Calculated properties

Interstitial N at the threading edge (a-type) dislocation in SiC (space group P63mc) (4H polytype, Burgers vector 1/3⟨11-20⟩, line along [0001], glide plane (1-100), lowest core structure found, one defect per 10.1 Å of line) was studied in HSE06 on r2SCAN geometries (remark: the same calculation in r2SCAN missed its lab check in Si; the clean core has a lower form, which was corrected for; may not be converged with the cell's size; a better reconstructed core would probably bind less), where its dislocation binding energy for a Fermi level 0.97 eV above the valence band maximum, positive if attractive equals 7.10 eV and its dislocation binding energy for a Fermi level 1.89 eV above the valence band maximum, positive if attractive equals 7.21 eV.
Within HSE06 on r2SCAN geometries, Re on Si's site at the 90° Shockley partial in cubic Si (elemental silicon) (space group Fd-3m) (Burgers vector 1/6⟨112⟩, line along ⟨110⟩, glide plane (111), core structure: glide set, with the double-period reconstruction, one defect per 15.4 Å of line) (remark: the same calculation in r2SCAN missed its lab check) is found to have an Eb to the dislocation (q = -1, Eb > 0 attractive) of 1.09 eV and an Eb to the dislocation (q = 0, Eb > 0 attractive) of 0.94 eV.
Within r2SCAN, Au on Ga's site at the Ga core of the 90° Shockley partial in GaAs (space group F-43m) (Burgers vector 1/6⟨112⟩, line along ⟨110⟩, glide plane (111), core structure: glide set, with the double-period reconstruction, one defect per 16.0 Å of line) (remark: this method missed its lab check in Si) is found to have a dislocation binding energy for a Fermi level 0.21 eV above the valence band maximum, positive if attractive of 1.68 eV and a dislocation binding energy for a Fermi level 0.82 eV above the valence band maximum, positive if attractive of 0.71 eV.